{"compound": "orthorhombic PmNiO3", "space_group": "Imma, No. 74", "method": "r2SCAN+U", "energy of formation [eV/atom]": -2.45}
{"compound": "orthorhombic Hf3AlN", "space_group": "Cmcm, No. 63", "method": "DFT (r2SCAN)", "theoretical band gap [eV]": 0.00}
{"compound": "monoclinic PtRuTe4", "space_group": "P2/m, No. 10", "method": "DFT (r2SCAN)", "volume [Å³/atom]": 24.6}
{"compound": "trigonal CuBeS2", "space_group": "P3m1, No. 156", "method": "r2SCAN+rVV10", "net moment [μB/atom]": 0.00}
{"compound": "olivine-type NaYGeO4", "method": "DFT (r2SCAN)", "volume [Å³/atom]": 13.8}
{"compound": "Fe7Al", "space_group": "Im-3m", "method": "DFT (r2SCAN)", "volume [Å³/atom]": 11.9}
{"compound": "rhombohedral Nb5B12", "space_group": "R-3m, No. 166", "system": "no spin", "method": "DFT (r2SCAN)", "volume [Å³/atom]": 9.5}
{"compound": "Ta5Si2B", "space_group": "Fmmm", "method": "DFT (PBE)", "density [g/cm³]": 13.35, "energy above competing phases [meV/atom]": 22, "cohesive energy [eV/atom]": 7.63, "states at Fermi level [per eV per atom]": 0.21}